Calculated properties

| Crystal | Case | Method | Remark | log10 of the net turnover frequency in s⁻¹ at 150 °C, neglecting competing reactions | log10 of the net turnover frequency in s⁻¹ at 250 °C, neglecting competing reactions | log10 of the net turnover frequency in s⁻¹ at 350 °C, neglecting competing reactions | log10 of the net turnover frequency in s⁻¹ at 450 °C, neglecting competing reactions |
|---|---|---|---|---|---|---|---|
| amorphous Al2O3 with 7.2 OH per nm² | reaction O-H* + SiMe2(NMe2)2 → O-SiMe2(NMe2)* + HNMe2 (SiMe2(NMe2)2 = bis(dimethylamino)dimethylsilane), 1.11 nm² cell, gas at 10 Pa | transition-state theory on r2SCAN+rVV10 | this method missed its lab check on sticking probabilities; a higher saddle may lie on the way; one patch of a glass that a learned potential made; the slab has a lower form | 0.9 | -0.3 | -1.1 | -1.6 |